{"compound": "α-quartz SiO2(0001) with 9.7 OH per nm², all in geminal Si(OH)2 pairs", "system": "etch step (*O)Si(OH)3 + HCOOH(g) → *OH + Si(OCHO)(OH)3(g) (HCOOH breaking the last Si-O back bond; once the site has reacted with 1 H2O), 1.44 nm² cell", "method": "ωB97M-V//r2SCAN+rVV10", "remark": "r2SCAN+rVV10 missed its lab check on barriers", "activation barrier (from the adsorbed state) [eV]": 2.09, "transition-state energy (relative to the separated reactants) [eV]": 1.40, "reverse barrier (from the adsorbed products) [eV]": 1.55}
{"compound": "clean silicon (001) 2×1 surface with SB steps of the rebonded type", "system": "reaction Si2H6(g) → Si2H5* + H* (dissociative adsorption) at two neighbouring rebonded atoms at a step's foot (bare Si and bare Si), 4.73 nm² cell", "method": "rev-vdW-DF2//r2SCAN+rVV10", "remark": "r2SCAN+rVV10 missed its lab check on barriers; other bonds change too; the steps were kept buckled, though a level form with spins is lower in some methods", "activation barrier (from the adsorbed state) [eV]": 0.21, "overall barrier (largest rise from any state to a later one) [eV]": 0.21}